Simulation summary

In the lab, Al3O3N (cubic, Fd-3m) shows a density of 3.78 g/cm³ (calculated from lattice parameter). Within DFT-HSE06, Al$_{3}$O$_{3}$N (P6$_{3}$/m, #176) is found to have a calculated min. direct gap of 2.72 eV, a mass density of 2.91 g/cm3 and an E$_{hull}$ (compound itself excluded from the hull) of 118 meV per atom.
Within DFT-r2SCAN, orthorhombic Ta₂MoCN₂ (Amm2) is found to have a bulk modulus B of 358 GPa.
Within DFT-HSE06, dilithium oxide (P4$_{2}$/mnm, #136) (temperature: 300, grain: 20) is found to have a κ$_{L}$,c (300 K, BTE, HSE06) of 29.71 W/m·K.
Rb2WO2F4 (Cm) was studied in DFT-HSE06, where its calculated min. direct gap equals 5.88 eV and its calculated SOC-corrected band gap equals 5.79 eV.
Within DFT-r2SCAN, the (112) face of OsIr$_{2}$Al$_{2}$Ge$_{5}$ (I4/mmm, #139) is found to have a surface formation energy of 1.40 J/m^2.
YSnRuO$_{6}$ (Pna2$_{1}$, #33) was studied in DFT-r2SCAN, where its bulk modulus B equals 181 GPa.
DyYbMg$_{4}$Cd$_{2}$ (P-4m2, #115) was studied in DFT-r2SCAN, where its ΔE$_{f}$ equals -0.22 eV/atom.
In$_{2}$GaAlSiTe$_{4}$ (P1, #1) was studied in r²SCAN+rVV10, where its rigidity modulus equals 21 GPa and its modulus of elasticity equals 54 GPa.